Calculations on the initial uptake of (cyclopentadienyl)tris(dimethylamido)hafnium with no inhibitor on bare Cu(111) versus amorphous Si3N4 with 4.3 F and 4.3 NH per nm² (precursor pressure at the surface 10 Pa) with transition-state theory on optB88-vdW//r2SCAN+rVV10 (no better than guessing on published processes) (remark: r2SCAN+rVV10 missed its lab check on sticking probabilities; first steps on ideal surfaces, not a film's selectivity; one patch of a glass that a learned potential made; the limits are for a further step that takes 1 s or no time; the slab has a lower form; this approach missed its lab check on selectivity; uptake on Cu(111) may be too high; uptake on fluorinated Si3N4 may be too low) yield a lower limit of log10 of the uptake rate on Cu(111) over that on fluorinated Si3N4 (150 °C) of 0.1, a lower limit of log10 of the uptake rate on Cu(111) over that on fluorinated Si3N4 (250 °C) of 0.8, a lower limit of log10 of the uptake rate on Cu(111) over that on fluorinated Si3N4 (350 °C) of 1.3, a upper limit of log10 of the uptake rate on Cu(111) over that on fluorinated Si3N4 (150 °C) of 4.3, a upper limit of log10 of the uptake rate on Cu(111) over that on fluorinated Si3N4 (250 °C) of 4.7 and a upper limit of log10 of the uptake rate on Cu(111) over that on fluorinated Si3N4 (350 °C) of 4.5.